DFT results

* (0001)-oriented wurtzite-phase ZnO, surface-hydroxylated to 5.6 bridging OH groups/nm², surface O atom (bonded to 2 H and Zn; donating an H bond to O; 0.6 Å above the adsorbate-free surface's top heavy atom) beside intact adsorbed BCl3, coverage = 0.92/nm2: r²SCAN ΔSCF on r²SCAN+rVV10 geometries (remark: its lab check passed, but had no case like this; the slab has an unscreened polarization field; at best metastable, as a reacted form is lower; a bond of the surface opens) final-state (screening) contribution to the O 1s binding energy shift from the substrate line 1.89 eV